formula, space group, case, functional, remark, result
W₄S₃O₅, -, "neutral O vacancy (VO) (site 4 of 4) in a sheet, 36 atoms per supercell", r2SCAN, doubtful, E_vac − E_CBM 4.32 eV
tetragonal Cd₂SSe, "P4/nmm, no. 129", -, PET-OMat-S (machine-learned potential), -, V/N 22.3 Å3/atom
trigonal Pt₄Te₅S₃, "P3m1, no. 156", -, r2SCAN+D3(BJ), -, E_form -0.41 eV atom⁻¹
CrTe, -, "(10-10) film, about 10 Å thick", LDA, -, calculated bandgap energy 0.00 eV
pyrite-type CdSe₂, -, "P incorporated on the Se sublattice (PSe), on 1 of 16 sublattice sites", PBEsol, -, lattice constant a 6.587 Å; mean distance between the dopant and the closest atom 2.270 Å; lattice volume change on a per-atom basis -1.139 %
orthorhombic Cs₃RbCl₄, "Cmmm, no. 65", "neutral Cl interstitial (Clᵢ), 32-atom cell, chemical potentials of the pure elements", PBE, -, formation enthalpy 0.96 eV
monoclinic B₂PN, "Cm, no. 8", -, LDA, -, directionally averaged hole effective mass (harmonic mean) 0.480 mₑ; modulus of rigidity (Hill average) 207.3 GPa; E_VRH 482.5 GPa; frequency of the highest optical mode at Γ in the computed cell 996.3 cm-1; enthalpy of mixing ΔH_mix from the P63mc end members BN and BP 525.3 meV/atom; VRH Poisson's ratio 0.164
monoclinic GeP, "C2/m, no. 12", "sheet, 1-layer-thick film", PBE+D3(BJ), -, electron band mass 0.26 mₑ
hexagonal Li₃Bi(0001) slab, "P6₃/mmc, no. 194", slab thickness = 17.0 Å, PBE+D3(BJ), -, E_vac − E_CBM 2.10 eV
Ru2B3, P63/mmc, "(10-10) surface, 5.0 Å film", r2SCAN+D3(BJ)-ATM, doubtful, average DOS within approximately ±0.2 eV of the Fermi level 0.426 states/eV per atom
hexagonal Zr₅Bi₃As, "P6₃/mcm, no. 193", "neutral Zr vacancy (VZr) (8-fold site), 36-atom cell, chemical potentials of the pure elements", PBE, -, formation enthalpy 0.66 eV
tetragonal TiNbCN(110) slab, "P4/mmm, no. 123", slab thickness = 6.5 Å, PBEsol, -, surface energy σ 1.57 J/m^2